Computed values

monoclinic Sr₂MgTaO₅F in Cm, no. 8 | DFT-r2SCAN | net magnetic moment 0.00 μB/atom
cubic Cu₃AuTe₂ in I4₁32, no. 214 | r²SCAN+rVV10 | density 9.34 g/cm³ | energy above competing phases 154 meV/atom | cohesive energy 3.43 eV/atom